compound & symmetry & case & method & result \\
\hline
In3ScO6 & R3 & -2.25% biaxial strain in the (0001) plane, other dimensions held & PBEsol & energy relative to the unstrained cell 19.46 meV/atom; mean in-plane stress, positive in tension -11.09 GPa \\
HfSe$_{4}$Sn & R$\bar{3}$m, rhombohedral & at 6 GPa & rev-vdW-DF2 & density of states within about 0.2 eV of the Fermi level 0.511 states/eV per atom \\